amorphous In-Ga mixed oxide with a molar In-to-Ga ratio of 2:1, In atom (bonded to 6 O at 2.04 to 2.53 Å), quenched sample no. 6, free of defects | LAK on r2SCAN geometries (remark: such values missed their lab check, which had only other elements; a learned potential made the glass) | ¹¹⁵In quadrupole coupling C_Q (eQV_zz/h): 432 MHz